LAK ΔSCF on r²SCAN geometries run on a-InGaO (In:Ga = 1:5), Ga atom (neighbours O at 1.81, 1.83, 1.86 and 1.88 Å; nearest metal Ga at 2.82 Å), no defects, quench #7 (remark: not checked against measurements; a learned potential made the glass) finished: Ga 2p BE shift vs. mean Ga BE of the defect-free film = 0.12 eV
HSE06 ΔSCF on r²SCAN geometries run on a-GaZnO (Ga:Zn = 2:1), Ga atom (with a share of the trapped electrons; neighbours O at 1.89, 1.90 and 2.06 Å; nearest metal Ga at 2.43 Å; 1.8 Å from the defect) at an O vacancy (charge 0; the missing O was bonded to 3 Ga; nearest metals Ga at 1.3 Å, Ga at 1.8 Å, Ga at 2.9 Å, Zn at 3.4 Å and Ga at 3.5 Å) (remark: not checked against measurements; a learned potential made the glass; includes a lasting rearrangement of the glass) finished: Ga 2p BE shift vs. mean Ga BE of the defect-free film = -0.53 eV
r²SCAN ΔSCF run on amorphous In-Ga-Zn oxide (In:Ga:Zn = 2:3:1), Ga atom (neighbours O at 1.90, 1.91, 1.92, 1.98, 2.18 and 2.28 Å; nearest metal In at 2.93 Å; 2.86 Å from the defect) at interstitial H (charge +1; as a hydroxyl; nearest metals Ga at 2.4 Å, Ga at 2.5 Å, In at 2.7 Å, Ga at 2.9 Å and Ga at 3.0 Å) (remark: not checked against measurements; a learned potential made the glass; without the cell's charged background, about 0.2 eV higher per unit of positive charge) finished: Ga 2p BE shift vs. mean Ga BE of the defect-free film = 0.27 eV
LAK ΔSCF on r²SCAN geometries run on amorphous In-Ga-Zn oxide (In:Ga:Zn = 1:1:2), Ga atom (neighbours O at 1.89, 1.94, 1.99 and 2.00 Å; H at 1.66 Å; nearest metal Zn at 3.14 Å; 1.66 Å from the defect) at an O vacancy with one H 2.2 Å away (charge -1; as H on metal; the missing O was bonded to 2 Ga and 1 Zn; the metals nearest to the vacant site are Ga at 1.6 Å, Zn at 1.7 Å, Ga at 2.7 Å, Zn at 3.1 Å and Zn at 3.2 Å) (remark: not checked against measurements; a learned potential made the glass; metals trap two of the electrons, and in HSE06 such forms are almost never as stable as charge +1; includes a lasting rearrangement of the glass; without the cell's charged background, about 0.2 eV higher per unit of positive charge) finished: Ga 2p BE shift vs. mean Ga BE of the defect-free film = -0.13 eV
HSE06 ΔSCF run on GaN capped with Si3N4 on its polar surfaces, Ga atom (bonded to 1 H at 1.80 Å and 4 N at 1.98 to 2.03 Å; bonded to the added H; 4.0 Å into the GaN from the interface at the N face (000-1) of GaN) at interstitial H (charge -1; 4.7 Å into the GaN from the interface at the N face (000-1) of GaN) in a stack (remark: atoms' shifts narrowly missed their lab check; one small model of the interface) finished: Ga 2p core-level shift relative to the mean binding energy inside defect-free GaN = -0.60 eV
PBEsol ΔSCF on HSE06 geometries run on amorphous-SiO2/β-Ga2O3(-201) stack, Ga atom (bonded to 1 H at 1.60 Å and 3 O at 1.81 to 1.88 Å; bonded to the added H; 0.6 Å into the β-Ga2O3 from the interface) at interstitial H (charge -1; 1.1 Å into the β-Ga2O3 from the interface) in a stack (remark: atoms' shifts narrowly missed their lab check; one small model of the interface; includes a wider rearrangement of the stack; a lower structure may be missing) finished: change in the same atom's Ga 2p binding energy on introducing the defect = -0.90 eV, Ga 2p binding-energy shift excluding final-state screening, vs. the same atom with no defect = -0.72 eV, final-state term of ΔEB(Ga 2p) relative to the same atom in the defect-free model = -0.18 eV
PBEsol ΔSCF on r²SCAN geometries run on cubic GaAs, defect pair of gallium-site copper and an arsenic vacancy, charge -1, atom: Ga with 3 As at 2.51 to 2.62 Å and 1 Ga at 2.95 Å, 2.0 Å from the defect (remark: such values missed their lab check, which had only other elements; one k-point can split like atoms by about 0.3 eV; less sure, as charge may have moved towards the hole) finished: Ga 2p binding energy shift with respect to the pristine bulk = -0.38 eV
LAK ΔSCF on r²SCAN geometries run on a-GaZnO (Ga:Zn = 5:1), Ga atom (with a share of the trapped electrons; neighbours O at 1.87, 1.89 and 1.95 Å; nearest metal Ga at 2.39 Å; 4.68 Å from the defect) at interstitial H (charge -1; as a hydroxyl; nearest metals Ga at 2.4 Å, Zn at 2.5 Å, Zn at 2.5 Å, Ga at 2.6 Å and Ga at 2.7 Å) (remark: not checked against measurements; a learned potential made the glass; metals trap two of the electrons; includes a lasting rearrangement of the glass; without the cell's charged background, about 0.2 eV higher per unit of positive charge) finished: Ga 2p BE shift vs. mean Ga BE of the defect-free film = -0.28 eV
HSE06 ΔSCF on r²SCAN geometries run on a-InGaO (In:Ga = 1:2), Ga atom (with a share of the trapped electrons; neighbours O at 1.84, 1.92 and 1.93 Å; nearest metal In at 2.60 Å; 3.58 Å from the defect) at interstitial H (charge -1; as a hydroxyl; nearest metals Ga at 2.4 Å, Ga at 2.5 Å, Ga at 2.6 Å, Ga at 2.6 Å and In at 2.8 Å) (remark: not checked against measurements; a learned potential made the glass; metals trap two of the electrons, and in HSE06 such forms are almost never as stable as charge +1; includes a lasting rearrangement of the glass; without the cell's charged background, about 0.2 eV higher per unit of positive charge) finished: Ga 2p BE shift vs. mean Ga BE of the defect-free film = -0.64 eV
PBEsol ΔSCF on r²SCAN geometries run on wurtzite AlN (P63mc, hexagonal), defect pair of aluminum-site gallium and aluminum-site titanium, charge +1, atom: Ga with 4 N at 1.93 to 1.99 Å, part of the defect (remark: such values missed their lab check, which had only other elements) finished: Ga 2p core-level binding energy shift relative to substitutional Ga on the Al site in charge state 0 = 0.56 eV
HSE06 ΔSCF on r²SCAN geometries run on amorphous 3:2:1 indium-gallium-zinc oxide, Ga atom (neighbours O at 1.84, 1.85, 1.85 and 1.86 Å; nearest metal Ga at 2.98 Å), no defects, quench #4 (remark: not checked against measurements; a learned potential made the glass) finished: Ga 2p BE shift vs. mean Ga BE of the defect-free film = -0.20 eV
LAK ΔSCF on r²SCAN geometries run on a-InGaO (In:Ga = 1:1), Ga atom (neighbours O at 1.84, 1.87 and 1.87 Å; H at 1.67 Å; nearest metal Ga at 2.98 Å; 1.67 Å from the defect) at an O vacancy holding one H (charge +1; as H on metal; the missing O was bonded to 3 Ga; nearest metals Ga at 1.7 Å, Ga at 2.0 Å, Ga at 2.3 Å, Ga at 3.3 Å and In at 3.5 Å) (remark: not checked against measurements; a learned potential made the glass; without the cell's charged background, about 0.2 eV higher per unit of positive charge) finished: Ga 2p BE shift vs. mean Ga BE of the defect-free film = 0.21 eV
HSE06 ΔSCF on r²SCAN geometries run on wurtzite GaN (P63mc), As on N's site next to interstitial Li, charge +1, atom: Ga with 3 N at 1.89 to 1.99 Å, 1 As at 2.28 Å and 1 Li at 2.36 Å, 2.3 Å from the defect (remark: such values missed their lab check, which had only other elements) finished: Ga 2p binding energy shift with respect to the pristine bulk = 0.51 eV
r²SCAN ΔSCF on HSE06 geometries run on a-SiO2/a-InGaZnO4 stack, Ga atom (bonded to 4 O at 1.81 to 1.91 Å; 3.8 Å from the defect's centre; 2.8 Å into the amorphous InGaZnO4 from the interface) at interstitial O (charge +2; 6.2 Å into the amorphous InGaZnO4 from the interface) in a stack (remark: atoms' shifts narrowly missed their lab check; one small model of the interface; includes a wider rearrangement of the stack; an unsure alignment; atoms move off their sites) finished: change in the same atom's Ga 2p binding energy on introducing the defect = 0.29 eV
LAK ΔSCF on r²SCAN geometries run on amorphous InGaZnO4 with a low mass density of 4.75 g cm⁻³, Ga atom (neighbours O at 1.82, 1.87, 2.04 and 2.12 Å; H at 1.69 Å; nearest metal Zn at 2.72 Å; 1.67 Å from the defect) at an O vacancy holding one H (charge +1; as H on metal; the missing O was bonded to 2 In and 1 Ga; nearest metals Ga at 1.7 Å, In at 2.2 Å, In at 2.3 Å, Ga at 3.0 Å and Zn at 3.1 Å) (remark: not checked against measurements; a learned potential made the glass; without the cell's charged background, about 0.2 eV higher per unit of positive charge) finished: Ga 2p BE shift vs. mean Ga BE of the defect-free film = -0.04 eV
LAK ΔSCF on r²SCAN geometries run on amorphous 10:1:1 indium-gallium-zinc oxide, Ga atom (with a share of the trapped electrons; neighbours O at 1.89, 1.89 and 1.95 Å; nearest metal In at 2.88 Å; 1.5 Å from the defect) at an O vacancy (charge 0; the missing O was bonded to 3 In and 1 Ga; nearest metals Ga at 1.5 Å, In at 2.2 Å, In at 2.2 Å, In at 2.8 Å and In at 3.6 Å) (remark: not checked against measurements; a learned potential made the glass; the structure isn't a minimum in HSE06; includes a lasting rearrangement of the glass) finished: Ga 2p BE shift vs. mean Ga BE of the defect-free film = -0.48 eV
LAK ΔSCF on r²SCAN geometries run on amorphous-phase Ga2O3, metal atom (of those within 4 Å) whose 1s level changes most at an O vacancy (charge +2) (remark: not checked against measurements; a learned potential made the glass; without the cell's charged background, about 0.2 eV higher per unit of positive charge; some sites aren't minima in HSE06; some sites include a lasting rearrangement of the glass) finished: Ga 2p ⟨ΔEb⟩ over 39 Ga sites (zero at the mean Ga binding energy of the film without defects) = 0.45 eV, lower end of the range of Ga 2p binding-energy shifts ΔEb at 39 Ga sites (zero at the Ga mean of the film without defects) = -0.80 eV, Ga 2p BE shift vs. the defect-free film's Ga mean (highest of 39 sites occupied by Ga) = 1.25 eV, mean shift in Ga 2p core-electron binding energy (ΔCEBE) across the 24 sites whose first coordination shell is 4 O, measured from the Ga average in the defect-free film = 0.55 eV, mean shift in Ga 2p core-electron binding energy (ΔCEBE) across the 14 sites whose first coordination shell is 5 O, measured from the Ga average in the defect-free film = 0.38 eV
HSE06 ΔSCF run on a-HfO2/a-InGa3Zn2O8 stack, Ga atom (bonded to 4 O at 1.79 to 1.92 Å; 2.3 Å from the defect's centre; 2.0 Å into the amorphous InGa3Zn2O8 from the interface) at an O vacancy with added 2 F (charge 0; 2.4 Å into the amorphous InGa3Zn2O8 from the interface) in a stack (remark: atoms' shifts narrowly missed their lab check; one small model of the interface) finished: change in the same atom's Ga 2p binding energy on introducing the defect = 0.36 eV
HSE06 ΔSCF on r²SCAN geometries run on zincblende GaSb (F-43m, cubic), antimony on the gallium site, charge 0, atom: Ga with 4 Sb at 2.65 Å, 4.4 Å from the defect (remark: such values missed their lab check, which had only other elements; one k-point can split like atoms by about 0.3 eV) finished: Ga 2p binding energy shift with respect to the pristine bulk = 0.06 eV
r²SCAN ΔSCF on HSE06 geometries run on SiO2/GaN(1-100) interface, Ga atom (bonded to 1 O at 1.87 Å and 3 N at 1.92 to 2.07 Å; 2.8 Å from the defect's centre; 1.6 Å into the GaN from the interface) at an N vacancy with added 2 H (charge 0; spin moment 1 μB; 0.3 Å into the amorphous SiO2 from the interface) in a stack (remark: atoms' shifts narrowly missed their lab check; one small model of the interface; the mean of any spin-split line; atoms move off their sites; a lower structure may be missing) finished: change in the same atom's Ga 2p binding energy on introducing the defect = -0.18 eV
HSE06 ΔSCF run on amorphous-Al2O3/β-Ga2O3(-201) stack, Ga atom (bonded to 4 O at 1.81 to 2.19 Å; 3.0 Å from the defect's centre; 4.3 Å into the β-Ga2O3 from the interface) at an O vacancy (charge +2; 3.1 Å into the β-Ga2O3 from the interface) in a stack (remark: atoms' shifts narrowly missed their lab check; one small model of the interface; the glass has partly ordered) finished: change in the same atom's Ga 2p binding energy on introducing the defect = 1.18 eV
HSE06 ΔSCF run on Al2O3/Al0.25Ga0.75N(0001) interface, Ga atom (bonded to 1 O at 1.93 Å and 3 N at 1.94 to 1.95 Å; bonded to the added O; 1.6 Å into the Al0.25Ga0.75N from the interface at the N face (000-1) of Al0.25Ga0.75N) at an N dangling bond (backed by three Ga) with O in place of the N (charge 0; 1.2 Å into the Al0.25Ga0.75N from the interface at the N face (000-1) of Al0.25Ga0.75N) in a stack (remark: atoms' shifts narrowly missed their lab check; one small model of the interface; the glass has partly ordered) finished: Ga 2p core-level shift relative to the mean binding energy inside defect-free Al0.25Ga0.75N = 0.37 eV
HSE06 ΔSCF run on amorphous Al2O3 on amorphous InGaZnO4, Ga atom (bonded to 4 O at 1.78 to 1.96 Å; bonded to the added O; 5.4 Å into the amorphous InGaZnO4 from the interface) at interstitial O (charge +1; spin moment 1 μB; 5.5 Å into the amorphous InGaZnO4 from the interface) in a stack (remark: atoms' shifts narrowly missed their lab check; one small model of the interface; the mean of any spin-split line; includes a wider rearrangement of the stack) finished: Ga 2p BE shift (reference: mean peak position inside the amorphous InGaZnO4, defect absent) = 0.52 eV
HSE06 ΔSCF on r²SCAN geometries run on amorphous 3:1:1 indium-gallium-zinc oxide, Ga atom (neighbours O at 1.80, 1.82, 1.82 and 1.92 Å; nearest metal In at 2.95 Å), no defects, quench #7 (remark: not checked against measurements; a learned potential made the glass) finished: Ga 2p BE shift vs. mean Ga BE of the defect-free film = 0.22 eV
HSE06 ΔSCF on r²SCAN geometries run on amorphous 4:2:3 indium-gallium-zinc oxide, Ga atom (neighbours O at 1.82, 1.86 and 1.93 Å; H at 1.56 Å; nearest metal Zn at 2.84 Å; 1.56 Å from the defect) at an O vacancy holding one H (charge -1; as H on metal; the missing O was bonded to 1 In, 1 Ga and 1 Zn; nearest metals Ga at 1.8 Å, Zn at 2.5 Å, In at 2.6 Å, Zn at 3.0 Å and In at 3.5 Å) (remark: not checked against measurements; a learned potential made the glass; it may ionize in a larger cell; metals trap two of the electrons, and in HSE06 such forms are almost never as stable as charge +1; without the cell's charged background, about 0.2 eV higher per unit of positive charge) finished: Ga 2p BE shift vs. mean Ga BE of the defect-free film = 0.21 eV
r²SCAN ΔSCF run on amorphous 1:2:1 indium-gallium-zinc oxide, Ga atom (neighbours O at 1.79, 1.80, 1.88 and 1.90 Å; nearest metal Ga at 3.12 Å; 2.42 Å from the defect) at interstitial H (charge +1; as a hydroxyl; nearest metals Ga at 2.4 Å, Ga at 2.5 Å, Zn at 2.9 Å, In at 3.1 Å and Ga at 3.2 Å) (remark: not checked against measurements; a learned potential made the glass; without the cell's charged background, about 0.2 eV higher per unit of positive charge) finished: Ga 2p BE shift vs. mean Ga BE of the defect-free film = 0.35 eV
r²SCAN ΔSCF run on amorphous 1:4:1 indium-gallium-zinc oxide, Ga atom (neighbours O at 1.85, 1.86, 1.89 and 1.93 Å; nearest metal Ga at 2.87 Å; 2.38 Å from the defect) at interstitial H (charge +1; as a hydroxyl; nearest metals Ga at 2.4 Å, Ga at 2.6 Å, In at 2.6 Å, Zn at 2.8 Å and In at 3.3 Å) (remark: not checked against measurements; a learned potential made the glass; includes a lasting rearrangement of the glass; without the cell's charged background, about 0.2 eV higher per unit of positive charge) finished: Ga 2p BE shift vs. mean Ga BE of the defect-free film = 0.37 eV
PBEsol ΔSCF on HSE06 geometries run on Al0.25Ga0.75N grown pseudomorphically on GaN(0001), Ga atom (bonded to 3 N at 1.94 Å; 2.0 Å from the defect's centre; 6.1 Å into the Al0.25Ga0.75N from the interface at the N face (000-1) of GaN) at an N vacancy (charge +1; 6.1 Å into the Al0.25Ga0.75N from the interface at the Ga face (0001) of GaN) in a stack (remark: atoms' shifts narrowly missed their lab check; one small model of the interface; the alloy is an ordered stand-in; includes this model's interface dipole) finished: Ga 2p core-level shift relative to the mean binding energy inside defect-free GaN = 0.57 eV, Ga 2p ΔBE (initial-state part, ref. mean BE inside GaN without the defect) = 0.93 eV, Ga 2p final-state shift vs. the average peak position in the interior of the pristine GaN = -0.36 eV
HSE06 ΔSCF on r²SCAN geometries run on a-GaZnO (Ga:Zn = 1:1), Ga atom (with a share of the trapped electrons; neighbours O at 1.81, 1.86 and 1.88 Å; nearest metal Zn at 2.60 Å; 1.24 Å from the defect) at an O vacancy (charge 0; the missing O was bonded to 2 Ga and 1 Zn; nearest metals Ga at 1.2 Å, Ga at 1.6 Å, Zn at 2.1 Å, Zn at 2.8 Å and Ga at 3.2 Å) (remark: not checked against measurements; a learned potential made the glass) finished: Ga 2p BE shift vs. mean Ga BE of the defect-free film = -0.35 eV
r²SCAN ΔSCF run on amorphous 1:3:2 indium-gallium-zinc oxide, Ga atom (neighbours O at 1.82, 1.86 and 1.90 Å; H at 1.60 Å; nearest metal In at 2.97 Å; 1.6 Å from the defect) at an O vacancy holding one H (charge -1; as H on metal; the missing O was bonded to 2 In, 1 Ga and 1 Zn; nearest metals Ga at 2.1 Å, In at 2.2 Å, Zn at 2.2 Å, In at 2.4 Å and Zn at 3.2 Å) (remark: not checked against measurements; a learned potential made the glass; it may ionize in a larger cell; metals trap two of the electrons, and in HSE06 such forms are almost never as stable as charge +1; without the cell's charged background, about 0.2 eV higher per unit of positive charge) finished: Ga 2p BE shift vs. mean Ga BE of the defect-free film = -0.23 eV
r²SCAN ΔSCF run on a-InGaO (In:Ga = 2:1), Ga atom (neighbours O at 1.86, 1.90, 1.94, 2.07 and 2.08 Å; nearest metal Ga at 3.15 Å), no defects, quench #4 (remark: not checked against measurements; a learned potential made the glass) finished: Ga 2p BE shift vs. mean Ga BE of the defect-free film = 0.44 eV
PBEsol ΔSCF on r²SCAN geometries run on zinc-blende GaP (F-43m), Tc on Ga's site, charge 0, atom: Ga with 4 P at 2.36 to 2.38 Å, 3.9 Å from the defect (remark: such values missed their lab check, which had only other elements; one k-point can split like atoms by about 0.3 eV) finished: Ga 2p binding energy shift with respect to the pristine bulk = -0.12 eV